* U3Si (triuranium silicide) in I4/mmm, #139, starting from orthorhombic Fmmm: HSE06 density of states within about 0.2 eV of the Fermi energy 1.111 states/eV per atom